Positive charge carriers (holes) in sillenite Bi₁₂SiO₂₀ was studied in HSE06 with spin–orbit coupling, where its Seebeck coefficient at 600 K and a carrier concentration of 1e+18 cm⁻³ equals 713 μV/K, its Seebeck coefficient at 600 K and a carrier concentration of 1e+19 cm⁻³ equals 515 μV/K, its Seebeck coefficient at 600 K and a carrier concentration of 1e+20 cm⁻³ equals 319 μV/K and its Seebeck coefficient at 600 K and a carrier concentration of 1e+21 cm⁻³ equals 139 μV/K.
Within HSE06 with spin–orbit coupling, electrons in Pb2O(SO4) (space group C2/m) is found to have a Seebeck coefficient at 600 K and a carrier concentration of 1e+18 cm⁻³ of -550 μV/K, a Seebeck coefficient at 600 K and a carrier concentration of 1e+19 cm⁻³ of -353 μV/K, a Seebeck coefficient at 600 K and a carrier concentration of 1e+20 cm⁻³ of -170 μV/K and a Seebeck coefficient at 600 K and a carrier concentration of 1e+21 cm⁻³ of -48 μV/K.
Positive charge carriers (holes) in Sn₅O₆ (space group #14) was studied in HSE06 with spin–orbit coupling, where its Seebeck coefficient at 600 K and a carrier concentration of 1e+18 cm⁻³ equals 661 μV/K, its Seebeck coefficient at 600 K and a carrier concentration of 1e+19 cm⁻³ equals 464 μV/K, its Seebeck coefficient at 600 K and a carrier concentration of 1e+20 cm⁻³ equals 270 μV/K and its Seebeck coefficient at 600 K and a carrier concentration of 1e+21 cm⁻³ equals 95 μV/K.
Within r2SCAN with spin–orbit coupling, electrons in Zr3Ni4Sb2As2 (space group I-42m) (remark: The undoped crystal's own electrons and holes change the coefficient by 10 μV/K or more up to 10¹⁸ per cm³ at 600 K and up to 10¹⁹ at 900 K, and the second set's often at heavier doping and lower temperature too. Those values hang on the gap, and on giving electrons and holes the same relaxation time. r2SCAN usually makes a gap too narrow. HSE06 gives these bands a gap of 0.75 eV) is found to have a Seebeck coefficient at 600 K and a carrier concentration of 1e+18 cm⁻³ of -516 μV/K, a Seebeck coefficient at 600 K and a carrier concentration of 1e+19 cm⁻³ of -417 μV/K, a Seebeck coefficient at 600 K and a carrier concentration of 1e+20 cm⁻³ of -248 μV/K and a Seebeck coefficient at 600 K and a carrier concentration of 1e+21 cm⁻³ of -113 μV/K.
Electrons in the conduction band of In₂P₂O₇ (space group #14) was studied in HSE06 with spin–orbit coupling, where its Seebeck coefficient at 600 K and a carrier concentration of 1e+18 cm⁻³ equals -651 μV/K, its Seebeck coefficient at 600 K and a carrier concentration of 1e+19 cm⁻³ equals -453 μV/K, its Seebeck coefficient at 600 K and a carrier concentration of 1e+20 cm⁻³ equals -259 μV/K and its Seebeck coefficient at 600 K and a carrier concentration of 1e+21 cm⁻³ equals -88 μV/K.
Within r2SCAN with spin–orbit coupling, electrons in the conduction band of Cd₃BeTe₄ (space group #121) is found to have a Seebeck coefficient at 600 K and a carrier concentration of 1e+18 cm⁻³ of -324 μV/K, a Seebeck coefficient at 600 K and a carrier concentration of 1e+19 cm⁻³ of -147 μV/K and a Seebeck coefficient at 600 K and a carrier concentration of 1e+20 cm⁻³ of -63 μV/K.
Within HSE06, electrons in the conduction band of Sm₃AuO₆ (space group #2) is found to have a Seebeck coefficient at 600 K and a carrier concentration of 1e+18 cm⁻³ of -692 μV/K, a Seebeck coefficient at 600 K and a carrier concentration of 1e+19 cm⁻³ of -493 μV/K, a Seebeck coefficient at 600 K and a carrier concentration of 1e+20 cm⁻³ of -295 μV/K and a Seebeck coefficient at 600 K and a carrier concentration of 1e+21 cm⁻³ of -102 μV/K.
Within HSE06 with spin–orbit coupling, electrons in the conduction band of vacancy-ordered double perovskite Rb₂SnBr₆ is found to have a Seebeck coefficient at 600 K and a carrier concentration of 1e+18 cm⁻³ of -443 μV/K, a Seebeck coefficient at 600 K and a carrier concentration of 1e+19 cm⁻³ of -250 μV/K and a Seebeck coefficient at 600 K and a carrier concentration of 1e+20 cm⁻³ of -93 μV/K.
Positive charge carriers (holes) in SnGeO₃ (space group #14) was studied in HSE06 with spin–orbit coupling, where its Seebeck coefficient at 600 K and a carrier concentration of 1e+18 cm⁻³ equals 659 μV/K, its Seebeck coefficient at 600 K and a carrier concentration of 1e+19 cm⁻³ equals 461 μV/K, its Seebeck coefficient at 600 K and a carrier concentration of 1e+20 cm⁻³ equals 266 μV/K and its Seebeck coefficient at 600 K and a carrier concentration of 1e+21 cm⁻³ equals 91 μV/K.
Positive charge carriers (holes) in K₂(OH)Br (space group #11) was studied in HSE06 with spin–orbit coupling, where its Seebeck coefficient at 600 K and a carrier concentration of 1e+18 cm⁻³ equals 766 μV/K, its Seebeck coefficient at 600 K and a carrier concentration of 1e+19 cm⁻³ equals 567 μV/K, its Seebeck coefficient at 600 K and a carrier concentration of 1e+20 cm⁻³ equals 370 μV/K and its Seebeck coefficient at 600 K and a carrier concentration of 1e+21 cm⁻³ equals 185 μV/K.
Within r2SCAN with spin–orbit coupling, electrons in the conduction band of CaAgInF₆ (space group #102) is found to have a Seebeck coefficient at 600 K and a carrier concentration of 1e+18 cm⁻³ of -508 μV/K, a Seebeck coefficient at 600 K and a carrier concentration of 1e+19 cm⁻³ of -312 μV/K and a Seebeck coefficient at 600 K and a carrier concentration of 1e+20 cm⁻³ of -136 μV/K.
Within HSE06 with spin–orbit coupling, electrons in the conduction band of InGaO₃ (space group #148) is found to have a Seebeck coefficient at 600 K and a carrier concentration of 1e+18 cm⁻³ of -394 μV/K, a Seebeck coefficient at 600 K and a carrier concentration of 1e+19 cm⁻³ of -205 μV/K and a Seebeck coefficient at 600 K and a carrier concentration of 1e+20 cm⁻³ of -66 μV/K.
Within HSE06 with spin–orbit coupling, electrons in the conduction band of ScAsS₃ (space group #62) is found to have a Seebeck coefficient at 600 K and a carrier concentration of 1e+18 cm⁻³ of -645 μV/K, a Seebeck coefficient at 600 K and a carrier concentration of 1e+19 cm⁻³ of -446 μV/K, a Seebeck coefficient at 600 K and a carrier concentration of 1e+20 cm⁻³ of -246 μV/K and a Seebeck coefficient at 600 K and a carrier concentration of 1e+21 cm⁻³ of -35 μV/K.
Within r2SCAN with spin–orbit coupling, electrons in the conduction band of SbO(PO₄) (space group #15) is found to have a Seebeck coefficient at 600 K and a carrier concentration of 1e+18 cm⁻³ of -526 μV/K, a Seebeck coefficient at 600 K and a carrier concentration of 1e+19 cm⁻³ of -330 μV/K, a Seebeck coefficient at 600 K and a carrier concentration of 1e+20 cm⁻³ of -149 μV/K and a Seebeck coefficient at 600 K and a carrier concentration of 1e+21 cm⁻³ of -44 μV/K.
Positive charge carriers (holes) in Na₂MgSi₅O₁₂ pyroxene was studied in r2SCAN with spin–orbit coupling (remark: The holes are so heavy that they may hop rather than move in bands, which the calculation assumes), where its Seebeck coefficient at 600 K and a carrier concentration of 1e+18 cm⁻³ equals 831 μV/K, its Seebeck coefficient at 600 K and a carrier concentration of 1e+19 cm⁻³ equals 633 μV/K, its Seebeck coefficient at 600 K and a carrier concentration of 1e+20 cm⁻³ equals 435 μV/K and its Seebeck coefficient at 600 K and a carrier concentration of 1e+21 cm⁻³ equals 238 μV/K.
Within r2SCAN with spin–orbit coupling, positive charge carriers (holes) in ordered GeSe₀.₇₅S₀.₂₅ (space group #2) (remark: The undoped crystal's own electrons and holes change the coefficient by 10 μV/K or more up to 10¹⁸ per cm³ at 900 K, and the second set's often at heavier doping and lower temperature too. Those values hang on the gap, and on giving electrons and holes the same relaxation time. r2SCAN usually makes a gap too narrow. HSE06 gives these bands a gap of 1.43 eV) is found to have a Seebeck coefficient at 600 K and a carrier concentration of 1e+18 cm⁻³ of 645 μV/K, a Seebeck coefficient at 600 K and a carrier concentration of 1e+19 cm⁻³ of 448 μV/K, a Seebeck coefficient at 600 K and a carrier concentration of 1e+20 cm⁻³ of 259 μV/K and a Seebeck coefficient at 600 K and a carrier concentration of 1e+21 cm⁻³ of 104 μV/K.
Electrons in the conduction band of AgPt₂S₄ (space group #10) was studied in r2SCAN with spin–orbit coupling (remark: The undoped crystal's own electrons and holes change the coefficient by 10 μV/K or more up to 10¹⁸ per cm³ at 600 K and up to 10¹⁹ at 900 K, and the second set's often at heavier doping and lower temperature too. Those values hang on the gap, and on giving electrons and holes the same relaxation time. r2SCAN usually makes a gap too narrow. HSE06 gives these bands a gap of 1.12 eV), where its Seebeck coefficient at 600 K and a carrier concentration of 1e+18 cm⁻³ equals -435 μV/K, its Seebeck coefficient at 600 K and a carrier concentration of 1e+19 cm⁻³ equals -355 μV/K, its Seebeck coefficient at 600 K and a carrier concentration of 1e+20 cm⁻³ equals -183 μV/K and its Seebeck coefficient at 600 K and a carrier concentration of 1e+21 cm⁻³ equals -72 μV/K.
Positive charge carriers (holes) in CaLa₂B₁₀O₁₉ (space group #5) was studied in HSE06 with spin–orbit coupling (remark: The holes are so heavy that they may hop rather than move in bands, which the calculation assumes), where its Seebeck coefficient at 600 K and a carrier concentration of 1e+18 cm⁻³ equals 820 μV/K, its Seebeck coefficient at 600 K and a carrier concentration of 1e+19 cm⁻³ equals 622 μV/K, its Seebeck coefficient at 600 K and a carrier concentration of 1e+20 cm⁻³ equals 424 μV/K and its Seebeck coefficient at 600 K and a carrier concentration of 1e+21 cm⁻³ equals 229 μV/K.
Within HSE06 with spin–orbit coupling, positive charge carriers (holes) in La₃SnO₆ (space group #148) (remark: The holes are so heavy that they may hop rather than move in bands, which the calculation assumes) is found to have a Seebeck coefficient at 600 K and a carrier concentration of 1e+18 cm⁻³ of 748 μV/K, a Seebeck coefficient at 600 K and a carrier concentration of 1e+19 cm⁻³ of 549 μV/K, a Seebeck coefficient at 600 K and a carrier concentration of 1e+20 cm⁻³ of 350 μV/K and a Seebeck coefficient at 600 K and a carrier concentration of 1e+21 cm⁻³ of 139 μV/K.
Within HSE06 with spin–orbit coupling, positive charge carriers (holes) in Cs₃SiF₇ (space group #127) is found to have a Seebeck coefficient at 600 K and a carrier concentration of 1e+18 cm⁻³ of 832 μV/K, a Seebeck coefficient at 600 K and a carrier concentration of 1e+19 cm⁻³ of 634 μV/K, a Seebeck coefficient at 600 K and a carrier concentration of 1e+20 cm⁻³ of 435 μV/K and a Seebeck coefficient at 600 K and a carrier concentration of 1e+21 cm⁻³ of 234 μV/K.
Within r2SCAN with spin–orbit coupling, electrons in the conduction band of ordered Sn₀.₅Si₀.₅Se₂ (space group #112) (remark: The undoped crystal's own electrons and holes change the coefficient by 10 μV/K or more up to 10¹⁸ per cm³ at 900 K, and the second set's often at heavier doping and lower temperature too. Those values hang on the gap, and on giving electrons and holes the same relaxation time. r2SCAN usually makes a gap too narrow. HSE06 gives these bands a gap of 1.21 eV) is found to have a Seebeck coefficient at 600 K and a carrier concentration of 1e+18 cm⁻³ of -388 μV/K, a Seebeck coefficient at 600 K and a carrier concentration of 1e+19 cm⁻³ of -208 μV/K and a Seebeck coefficient at 600 K and a carrier concentration of 1e+20 cm⁻³ of -96 μV/K.
Within HSE06, positive charge carriers (holes) in RbHoSe₂ (space group #166) is found to have a Seebeck coefficient at 600 K and a carrier concentration of 1e+18 cm⁻³ of 626 μV/K, a Seebeck coefficient at 600 K and a carrier concentration of 1e+19 cm⁻³ of 429 μV/K, a Seebeck coefficient at 600 K and a carrier concentration of 1e+20 cm⁻³ of 236 μV/K and a Seebeck coefficient at 600 K and a carrier concentration of 1e+21 cm⁻³ of 72 μV/K.
Within HSE06 with spin–orbit coupling, electrons in the conduction band of scheelite-type KReO₄ is found to have a Seebeck coefficient at 600 K and a carrier concentration of 1e+18 cm⁻³ of -739 μV/K, a Seebeck coefficient at 600 K and a carrier concentration of 1e+19 cm⁻³ of -541 μV/K, a Seebeck coefficient at 600 K and a carrier concentration of 1e+20 cm⁻³ of -344 μV/K and a Seebeck coefficient at 600 K and a carrier concentration of 1e+21 cm⁻³ of -164 μV/K.
Positive charge carriers (holes) in TeSeO (space group #11) was studied in r2SCAN with spin–orbit coupling, where its Seebeck coefficient at 600 K and a carrier concentration of 1e+18 cm⁻³ equals 635 μV/K, its Seebeck coefficient at 600 K and a carrier concentration of 1e+19 cm⁻³ equals 437 μV/K, its Seebeck coefficient at 600 K and a carrier concentration of 1e+20 cm⁻³ equals 249 μV/K and its Seebeck coefficient at 600 K and a carrier concentration of 1e+21 cm⁻³ equals 112 μV/K.